reaction of NiHCl with H2 to form NiH2 and HCl in the gas phase by PBE0-D3(BJ)//ωB97X-D3(BJ) (remark: the same calculation in ωB97M-V missed its lab check on transition metals' reaction enthalpies; a ground state's spin is unsure) → enthalpy of reaction at 298 K 136.7 kJ/mol
Mo(110) (clean), band of the C-C stretch of CH bonded to two C and Mo (mixed with the C-C stretch of CH bonded to two C and two Mo; bend of CH bonded to two C and two Mo; one mode per cell) at the reacting site after the step RuCp2 → Ru(C5H5)* + C5H5*, 1.1 nm² cell by rev-vdW-DF2 (remark: such values missed their lab check in r2SCAN+rVV10; the product may have lower forms) → ν̃_harm 973 cm^-1
wurtzite AlN (P63mc), Hf on Al's site next to Hf on Al's site, charge -1, spin 1/2, about Cs symmetry, nucleus: Al with 4 N at 1.83 to 1.91 Å, 3.01 Å from the atom with the most spin by r2SCAN on HSE06 geometries (remark: the isotropic part lacks core polarization) → isotropic ²⁷Al HFCC 7.89 MHz, ²⁷Al anisotropic hyperfine constant b (A∥ = a + 2b) 1.48 MHz
reaction Al(iPr-amd)Cl2* → Al(iPr-amd)Cl* + Cl* on Al/Cu-terminated η2-CuAl(001) (axes b < c < a), iPr-amd: N,N'-diisopropylacetamidinate by rev-vdW-DF2 (remark: this method puts whole depositions too far uphill) → reaction energy with each species adsorbed separately -0.51 eV
the aqueous conversion of [Ti(C6H4O2)2(OH)2]²⁻ (distorted octahedral, singlet, ligand bound by 4 phenolic O) to [Ti(C6H4O2)(C6H5O2)(OH)3]²⁻ (octahedral, singlet, ligand bound by 3 phenolic O, protonated at phenolic O), balanced by liquid water; ligand, in any protonation state: catecholate by LC-ωPBE-D3(BJ)/SMD//B3LYP-D4 with no outer waters (remark: not checked against measurements) → Gibbs energy change under standard-state conditions at 25 °C 30.3 kJ/mol
aqueous Mo-O scission with H2SO4 as the etching species (MoO2(OH)-OMoO2OH cluster for MoO3), 3 further explicit waters, etchant at 1 mol/L, its parts already together, a path on which the metal first binds the new group by ωB97M-V/SMD//B3LYP-D4 (remark: this method missed its lab check; includes the metal's uptake of water; the metal may hold too few waters; forms with a further bridge, which can be much lower, were left out) → electronic energy of the product complex relative to the isolated reactants -63.4 kJ/mol
TiCpCl2 adsorbed on Si/Ti-terminated Ti5Si3(0001) by rev-vdW-DF2 (remark: the program warned about an electronic state; an adsorbate's ring lies on the surface, and has nearly left its metal) → minimum Ti-Ti bond length between adsorbate and surface 2.57 angstrom, nearest-neighbour Ti_ads–Si_surf distance 2.70 angstrom, nearest-neighbour C_ads–Ti_surf distance 2.26 angstrom, nearest-neighbour Cl_ads–Ti_surf distance 2.42 angstrom, d_max(C-C) within the adsorbate 1.46 angstrom, Ti–C bond length in the adsorbate 2.54 angstrom
hexagonal Ti2AlN (P6_3/mmc, no. 194), Cl_{i} migration by PBEsol on rescaled r2SCAN geometries (remark: not checked against measurements) → classical energy barrier to three-dimensional migration (no ZPE) 5.10 eV, 3D diffusion barrier with r2SCAN zero-point correction 5.10 eV
breaking of the Si-O bond of Si(OH)3-OH with NH3 as the aqueous etchant, 3 further explicit waters, etchant at 1 mol/L, associative path by r2SCAN-D4/SMD//B3LYP-D4 (remark: this method missed its lab check) → G(product complex) − G(separated reactants) at 25 °C 72.3 kJ/mol
O vacancy near an interface of the ZrO2/SiO2/Si(001) stack, 0.8 Å into the amorphous SiO2 from interface 3, the second interface of SiO2 with ZrO2, at a site bonded to 1 Si + 2 Zr by HSE06 (remark: one site in one model; a metastable level; not converged with the cell's size; this method missed its lab check) → (+2/+1) charge transition level above the Si VBM 0.43 eV, distance of the (+2/+1) trap level below EC of Si 0.70 eV, Fermi level above the amorphous ZrO2 VBM at which charge states +2 and +1 have equal formation energy 3.72 eV, (+2/+1) charge transition level below the CBM of amorphous ZrO2 1.34 eV, Fermi level above the amorphous SiO2 VBM at which charge states +2 and +1 have equal formation energy 4.27 eV, (+2/+1) charge transition level below the CBM of amorphous SiO2 3.21 eV
rutile tin(IV) oxide, defect pair of Sb replacing Sn and Al replacing Sn, charge +1, spin 1/2, about C1 symmetry, nucleus: Sn with 6 O at 2.03 to 2.22 Å, 2.22 Å from the atom with the most spin, the lower in isotropic coupling's size of 2 such by r2SCAN on HSE06 geometries → Voronoi spin population of the atom -0.007 electrons
gallium mononitride, defect pair of Si replacing Ga and Li replacing Ga, charge -1 by r2SCAN → 3-atom average of the Ga net atomic charge (Bader) at 4.2 Å from the defect center 1.61 e, 2-atom average of the Ga net atomic charge (Bader) at 4.5 Å from the defect center 1.61 e
cristobalite-like germanium(IV) selenide (I-42d, no. 122), Sc replacing Ge by r2SCAN+rVV10 with HSE06 band edges (remark: less sure for a partly filled d or f shell; this method missed its lab check) → transition level ε(1-/1+) measured from the VBM 0.44 eV, transition level ε(1-/1+) measured down from the CBM 1.94 eV
β-Si3N4(0001) (6.0 OH/nm², 6.0 NH/nm²), surface O atom (bonded to Si, and to Zr of the adsorbate; accepting an H bond from N; level with the adsorbate-free surface's top heavy atom) beside intact adsorbed ZrCl4, coverage 0.67 per nm² by r2SCAN on r2SCAN+rVV10 geometries (remark: the surface is metastable, as it has a lower form; a bond of the surface opens) → ground-state partial charge on O from Bader analysis -1.47 e, final-state Bader charge of O, including the core-hole charge -0.87 e
a free-standing (10-10) film of 8 cation layers cut from hexagonal (P-3m1) La2O3, indexed on a 3.9 × 3.9 × 6.1 Å cell, bare by r2SCAN+rVV10 (remark: not checked against measurements) → mean Bader charge of the cations in cation layer 1 from the higher-vacuum-level face 2.05 e, mean Bader charge of the cations in cation layer 2 from the higher-vacuum-level face 2.08 e, mean Bader charge of the cations in cation layer 3 from the higher-vacuum-level face 2.08 e, mean Bader charge of the cations in cation layer 4 from the higher-vacuum-level face 2.08 e, mean Bader charge of the cations in cation layer 5 from the higher-vacuum-level face 2.08 e, mean Bader charge of the cations in cation layer 6 from the higher-vacuum-level face 2.08 e
one Br atom on free-standing monolayer 1H-MoS2 lacking two S atoms, one from each face and as near each other as possible, at the transition state for passing through by r2SCAN+rVV10 (remark: bonds of the sheet break open; new bonds form within the sheet; within the noise) → 3rd highest guest frequency from a partial Hessian with the sheet frozen, negative if imaginary -40 cm^-1